Relaxed structures from a DFT study of dicobalt hexacarbonyl tert-butylacetylene adsorbed on bare cubic TaN(100), distorted

They can include metastable forms and reference structures, such as a clean host or a free molecule. Learned potentials proposed many of the starting structures, and made any amorphous part.

A slab (C12Co2H10N48O6Ta48), relaxed in r2SCAN+rVV10 with the first 32 atoms held:
126
Lattice="12.4087 0 0 0 12.4087 0 0 0 29" pbc="T T F"
N 0 0 5
N 3.102 0 5
N 6.204 0 5
N 9.306 0 5
Ta 1.551 1.551 5
Ta 4.653 1.551 5
Ta 7.755 1.551 5
Ta 10.858 1.551 5
N 0 3.102 5
N 3.102 3.102 5
N 6.204 3.102 5
N 9.306 3.102 5
Ta 1.551 4.653 5
Ta 4.653 4.653 5
Ta 7.755 4.653 5
Ta 10.858 4.653 5
N 0 6.204 5
N 3.102 6.204 5
N 6.204 6.204 5
N 9.306 6.204 5
Ta 1.551 7.755 5
Ta 4.653 7.755 5
Ta 7.755 7.755 5
Ta 10.858 7.755 5
N 0 9.306 5
N 3.102 9.306 5
N 6.204 9.306 5
N 9.306 9.306 5
Ta 1.551 10.858 5
Ta 4.653 10.858 5
Ta 7.755 10.858 5
Ta 10.858 10.858 5
N 10.828 1.336 7.128
N 4.644 1.365 7.1
N 1.63 1.702 7.101
N 7.836 1.72 7.096
Ta 9.531 3.102 7.144
N 1.629 4.502 7.101
N 7.835 4.484 7.096
N 4.645 4.839 7.1
N 10.829 4.868 7.128
N 10.844 7.605 7.126
N 1.507 7.947 7.062
N 7.689 7.946 7.06
Ta 3.253 9.307 7.126
Ta 5.942 9.306 7.078
N 1.506 10.665 7.064
N 7.687 10.667 7.06
N 10.845 11.008 7.126
Ta 6.358 0.006 7.162
Ta 3.302 3.102 7.157
Ta 6.137 3.102 7.209
Ta 12.353 3.102 7.174
Ta 0.152 6.214 7.216
Ta 6.358 6.199 7.163
Ta 9.117 6.25 7.172
Ta 2.952 6.262 7.152
N 4.644 7.597 7.198
N 4.645 11.016 7.199
Ta 2.951 12.35 7.153
Ta 0.153 12.399 7.218
Ta 9.118 12.362 7.171
Ta 9.36 9.307 7.263
Ta 12.255 9.306 7.297
Ta 1.415 1.644 9.22
Ta 10.957 1.635 9.23
Ta 4.74 1.658 9.206
Ta 7.653 1.66 9.202
Ta 4.74 4.548 9.206
Ta 7.654 4.546 9.202
Ta 1.414 4.56 9.22
Ta 10.956 4.569 9.23
Ta 10.916 7.829 9.244
N 6.157 9.305 9.238
Ta 10.916 10.784 9.244
N 6.173 0.025 9.348
N 3.129 0.07 9.295
N 3.13 6.135 9.293
Ta 1.545 7.701 9.276
Ta 7.781 7.741 9.263
N 3.144 9.305 9.258
Ta 1.546 10.911 9.279
Ta 7.784 10.871 9.261
N 9.315 0.055 9.374
N 3.089 3.103 9.441
N 9.331 3.102 9.443
N 9.315 6.15 9.375
N 6.172 6.181 9.352
N 12.355 0.006 9.544
N 12.355 6.197 9.543
N 0.058 9.306 9.602
N 9.333 9.306 9.568
Ta 4.679 7.744 9.783
Ta 4.679 10.869 9.777
N 6.205 3.102 9.882
N 12.393 3.102 9.925
O 1.976 7.641 11.353
O 7.384 7.727 11.362
O 7.388 10.887 11.357
O 1.972 10.969 11.366
C 3.211 7.709 11.521
C 6.142 7.751 11.493
C 3.208 10.909 11.527
C 6.145 10.863 11.476
Co 4.691 10.841 12.445
Co 4.684 7.785 12.458
H 1.333 9.528 13.396
C 4.794 6.412 13.512
C 5.39 9.323 13.546
C 4.853 12.222 13.483
C 4.074 9.319 13.684
H 1.675 7.859 13.861
O 4.996 0.772 14.1
O 4.897 5.451 14.135
H 6.31 9.319 14.11
C 1.648 8.887 14.221
H 2.539 11.434 14.622
C 3.013 9.313 14.758
H 0.905 8.956 15.019
C 2.893 10.717 15.364
H 3.494 7.316 15.495
H 3.85 11.066 15.758
C 3.451 8.34 15.863
H 2.177 10.691 16.188
H 4.431 8.61 16.26
H 2.727 8.37 16.681
